r2SCAN+D3(BJ) predicts that a (010)-oriented surface of HgZn3Te4 [#8] (film thickness 10.9 Å) has a calculated E_gap of 1.65 eV.